DFT results

crystal; symmetry; case; measured; method; result
Zn4Ge4SbAs7; F-43m; -; -; DFT (r2SCAN); volume 24 Å³/atom
Re2TcO6 (21-30); P-31m; -; -; DFT (r2SCAN); surface energy 2.0 J/m2
Cd3BeTe4; Pmn21; -; -; hybrid DFT (HSE06); net magnetic moment 0.0 μB/atom
LiV2Mn6Ru16Al6Si; Fm-3m; -; -; DFT (r2SCAN); net magnetic moment 0.0 μB/atom
LaAgMgSe3; Pmmn; -; -; r²SCAN+rVV10; volume 26 Å³/atom
PbSi6; R-3m; -; -; DFT (r2SCAN); volume 23 Å³/atom
LiSc2VN4; P-1; spin-unpolarized; -; DFT (r2SCAN); volume 10 Å³/atom
magnesium selenide; P42/mnm; -; MgSe (zinc blende, F-43m): band gap 4.05 eV (300 K); hybrid DFT (HSE06); computed band gap 3.6 eV
langasite-type Sr3Al3TaSi2O14; -; -; -; hybrid DFT (HSE06); computed least direct gap 6.46 eV
ZrTi2N4; C2/m; -; -; DFT (r2SCAN); volume 12 Å³/atom
TaMn6Pd (120); Amm2; -; -; DFT (r2SCAN); surface energy 1.9 J/m2
Cu2GeSb2S6; I-42m; -; -; Slack's formula on optB86b-vdW's elastic constants; lattice thermal conductivity at 300 K by Slack's formula 0.7 W/(m K)
Fe3TaO7; C2/m; -; -; r²SCAN+U+rVV10; volume 13 Å³/atom
Hf3V8Cr; P-4m2; -; -; DFT (r2SCAN); formation energy 0.1 eV/atom
Fe7CoRh6; P4/mmm; -; -; DFT (r2SCAN); bulk modulus 211 GPa
MnAu6Zn; Cmce; -; -; DFT (r2SCAN); formation energy -0.2 eV/atom